Calculated properties

tetragonal ZrNbH4 in P4/mmm / r2SCAN / atomic volume: 8.5 Å³ per atom
rhombohedral ZrTi2C2 in R-3m / r2SCAN / magnetic moment per atom: 0.00 μB/atom
monoclinic Mn2Fe3Ga3 in Cm / r2SCAN / ρ_calc: 7.69 g/cm³ / formation energy with respect to competing phases: 72 meV per atom / cohesion energy: 3.73 eV per atom / D(EF): 0.52 per eV per atom
orthorhombic TiCoPt in Cmcm, compare: mixture / PBEsol against the same mixture relaxed again / PBEsol energy relative to the mixture of competing phases: -35 meV per atom